Formula & Space group & Functional & Calculated band gap [eV] \\
\hline
ordered Mg$_{0.5}$Hg$_{0.5}$Se & I$\bar{4}$2d & DFT-HSE06 & 1.69 \\
BaLu$_{2}$Se$_{4}$ & Pnma & DFT-r2SCAN & 1.70 \\
BiTiO3Br & C2/m & DFT-HSE06 & 3.45 \\
ordered Mg$_{0.25}$Cd$_{0.75}$Te & P$\bar{4}$3m & DD-RSH-CAM with spin-orbit coupling & 2.17 \\